First-principles data

Ru3Rh3Al2 (#47) by optB88-vdW (remark: doubtful: it includes the strain energy of another functional's geometry) => ΔH_f -0.22 eV/atom
CsTlMg2Sb2 (#164) by DFT (PBEsol) (remark: doubtful: the gap is so narrow that the bands may be crossed or inverted) => theoretical bandgap 0.10 eV
Li6Bi2SC4O16 (Fd-3) by MACE-MPA-0 (machine-learned potential) => lowest zone-centre optic mode frequency (negative when imaginary) -128.5 cm^-1
NpPt (#63), under biaxial strain of +3% in the (001) plane, other dimensions fixed by optB88-vdW+SOC => density of states within about 0.2 eV of the Fermi energy 2.835 states/eV per atom, maximum local spin moment 3.307 μ_B, maximum on-site orbital magnetic moment (absolute value) 3.450 μ_B
β-Zn2V2O7 (C2/m), -4.5% biaxial strain in the (001) plane by PBEsol+DMFT => maximum dynamically screened moment of a d shell in the paramagnetic state 0.000 μ_B, largest unscreened (instantaneous) d-shell local moment 1.466 μ_B
RbNaZnS2 (#15) by AM05 => ΔH_f -1.10 eV/atom
Mn2Co3Sn (#164), cell parameters taken from Mn2Co3Ge by DFT (PBEsol) => density of states within about 0.2 eV of the Fermi energy 0.294 states/eV per atom, spin polarization around the Fermi energy 98.87 %, maximum local spin moment 2.859 μ_B
CaSiF6 (#148) by DFT (PBEsol) => theoretical bandgap 7.68 eV